First-principles data

NdScSi (space group I4/mmm) / r2SCAN / minimum plasma frequency over all directions: 1.58 eV / ωp (maximum over directions): 2.48 eV / rms electron velocity at the Fermi level: 2.94 10⁵ m/s / ρ0λ: 31.9 10⁻¹⁶ Ω m² / ρ × λ (best axis): 25.4 10⁻¹⁶ Ω m² / resistivity × electron MFP, worst axis: 65.1 10⁻¹⁶ Ω m²
CaV3O6 (space group P42/nmc) / r2SCAN / minimum plasma frequency over all directions: 0.66 eV / ωp (maximum over directions): 1.59 eV / ωp (E ∥ a): 1.59 eV / b-axis plasma energy ħω_p: 1.59 eV / ωp (E ∥ c): 0.66 eV / rms electron velocity at the Fermi level: 1.47 10⁵ m/s
Ta4CN (space group C2/m) / r2SCAN / minimum plasma frequency over all directions: 5.21 eV / ωp (maximum over directions): 5.95 eV / ωp (E ∥ a): 5.93 eV / b-axis plasma energy ħω_p: 5.21 eV / ωp (E ∥ c): 5.48 eV / rms electron velocity at the Fermi level: 6.54 10⁵ m/s
MgSi (space group P2_1/m) / r2SCAN / minimum plasma frequency over all directions: 2.19 eV / ωp (maximum over directions): 3.62 eV / ωp (E ∥ a): 3.36 eV / b-axis plasma energy ħω_p: 3.62 eV / ωp (E ∥ c): 2.20 eV / rms electron velocity at the Fermi level: 5.78 10⁵ m/s
MnFeGa (space group P63/mmc) / r2SCAN / minimum plasma frequency over all directions: 4.23 eV / ωp (maximum over directions): 5.30 eV / ωp (E ∥ a): 5.30 eV / b-axis plasma energy ħω_p: 5.30 eV / ωp (E ∥ c): 4.23 eV / rms electron velocity at the Fermi level: 7.65 10⁵ m/s
hexagonal MnNiGa (space group P6_3/mmc) / r2SCAN / minimum plasma frequency over all directions: 5.90 eV / ωp (maximum over directions): 6.18 eV / ωp (E ∥ a): 5.90 eV / b-axis plasma energy ħω_p: 5.90 eV / ωp (E ∥ c): 6.18 eV / rms electron velocity at the Fermi level: 6.73 10⁵ m/s